[PET-OMAD-S (machine-learned potential)] CsYCdCl6 (P312): volume = 34.2 Å³/atom
[PBEsol] Mn4CoGe (Cmmm) (remark: doubtful): lowest optical phonon at the zone centre (negative if imaginary) = 154.2 cm⁻¹
[SCAN] Ni5Cu (P4/mmm): density of states within about 0.2 eV of the Fermi level = 1.080 states/eV per atom, spin polarisation near the Fermi level = -74.36 %, largest spin moment on one atom = 0.784 μB
[SevenNet-0 (machine-learned potential)] Fe7Co (I4/mmm): lowest optical phonon at the zone centre (negative if imaginary) = 105.4 cm⁻¹